{"formula": "substitutional Cl on a Si site at the C54 TiSi2(001)/N-terminated wurtzite AlN(000-1) coincidence interface", "case": "one solute atom per 0.79 nm², matched at 4:9 surface cells, rotated by 0.1°, AlN strained by 2.5% and 1.9%, with a the shortest axis and c the longest", "xc": "DFT (r2SCAN)", "remark": "not checked against measurements; an idealized interface, with no sites tried inside the AlN; may depend strongly on the coverage; the conductor would break within itself first; the fracture surfaces are metastable", "free-surface segregation energy from a substitutional site in bulk TiSi2 (negative if bound), solute on the TiSi2 fracture surface [eV]": -4.33}